Compound	Symmetry	System	Method	Formation energy [eV]
tetragonal Ge₃Si₂	I-4m2	Ge_{Si}⁰ center (site 1 of 2), 30-atom supercell, Si-rich conditions	PET-OMat-S (machine-learned potential)	-0.07